Simulation summary

compound  space group  measured  method  calculated electronic band gap [eV]
ordered Cd0.8Zn0.2Te  I-4m2, tetragonal  Cd0.8Zn0.2Te (alloy, F-43m): optical gap 1.57 eV (300 K, transmission cut-on energy, optical transmission)  HSE06 hybrid DFT  1.60
CaLuZn  I4mm, tetragonal  -  rMS-RPBEl  0.00
MgAl2TiO6  R3, rhombohedral  -  DD-RSH-CAM  7.31
InAl4Sb4As  Cm  -  TPSSh  1.44